Computed values

Calculations on Ca4S3 (Pm-3m) with vdW-DF3-opt2 yield a net magnetic moment of 0.00 μB/atom. With DFT (r2SCAN), we obtain for TaW3BeB3 (Pmm2) a volume of 10.8 Å³/atom. Calculations on a neutral barium monovacancy in ordered Ba0.75Sr0.25Ag (Pm, no. 6) with DFT (r2SCAN) yield a change of the net moment by a vacancy of 0.00 μB. Calculations on CeSrN2 (R-3m, no. 166) with DFT (r2SCAN) yield an electronic permittivity by r2SCAN of 8.22.